Q: What does DFT-PBEsol give for Sc5Si6 (P2/m)?
A: The density of states N(E) averaged over approximately EF ± 0.4 eV is 0.445 states/eV per atom.

Q: What does DFT-PBEsol give for In₂PtZr (P4/mmm)?
A: The density of states N(E) averaged over approximately EF ± 0.4 eV is 0.458 states/eV per atom.